r²SCAN gives a tantalum-on-titanium substitution in Ti2VMo2 (space group R-3m) (1 in 14) a lattice constant a of 4.426 Å, a lattice constant c of 13.65 Å, a mean distance from the doped site to its 14 nearest neighbours of 2.910 Å and a change in volume per atom of 0.270 %.

r²SCAN predicts that a bromine-on-sulfur substitution (next to 1 Ga and 2 In) in InGaS2Se (space group Cm) (1 in 12) has a lattice constant a of 13.17 Å, a lattice constant b of 3.902 Å, a lattice constant c of 5.563 Å, a mean distance from the doped site to its 3 nearest neighbours of 2.745 Å and a change in volume per atom of 2.911 %.